Calculated properties

amorphous InGaZnO4, O atom (bonded to 1 In and 3 Ga at 1.87 to 2.38 Å), defect-free, quenched sample 5; r2SCAN (remark: such values missed their lab check; a learned potential made the glass); C_Q (e²qQ/h) of ¹⁷O 2.58 MHz; quadrupole asymmetry parameter η 0.57
low-cristobalite SiO2(101) with surface Si–CH3 species at an areal density of 4.9 nm⁻², N atom (in C2H6N; bonded to 2 C, and to C of the surface) of reacted Sn(NMe2)4 (split into C7H21N3Sn (with CH3 from the slab, with no bond to the surface) and C2H6N (on Si)), coverage 0.61 per nm²; PBEsol ΔSCF on r²SCAN+rVV10 geometries (remark: not checked against measurements; other products may be lower); N 1s binding energy shift with respect to N bound to 2 C and one Sn in gas-phase TDMASn 1.39 eV